DFT results

Compound; Space group; Case; Functional; Remark; Formation energy [eV]
Ti6Al2N; Fm-3m, no. 225; neutral vacant titanium site (VTi), 36-atom cell, μ_i = μ_i(pure element); MACE-MPA-0 (machine-learned potential); -; 2.55
Ga4Al4Se7S; P3m1; neutral Ga vacancy (site 4 of 4), 48-atom cell, from the pure elements; MS-PBEl; doubtful: it includes the strain energy of another functional's geometry; 1.66
ZrP2O6F2; -; neutral vacant fluorine site (VF) in a sheet, 33-atom cell, μ_i = μ_i(pure element); DFT-HSE06; -; 5.43
Pd13Sn2; P-1; neutral Sn vacancy, 30-atom cell, Pd-rich; r2SCAN+D3(BJ)-ATM; doubtful: it includes the strain energy of another functional's geometry; 1.63
W3VS5Se3; Pm; neutral W vacancy (site 3 of 3), 24-atom cell, from the pure elements; DFT-HSE06; doubtful: it includes the strain energy of another functional's geometry; 6.04
RhCoZnGa; F-43m; neutral Ga-on-Rh antisite, 32-atom cell, from the pure elements; PET-OMat-S (machine-learned potential); -; 1.58
TaMo2Si6; C222, no. 21; neutral vacant molybdenum site (VMo), 36-atom cell, μ_i = μ_i(pure element); PET-MAD-S 1.6 (machine-learned potential); -; 3.11
La2AlGe2; P4/mbm, no. 127; neutral aluminum antisite on the germanium site (AlGe), 30-atom cell, μ_i = μ_i(pure element); SevenNet-0 (machine-learned potential); -; 0.73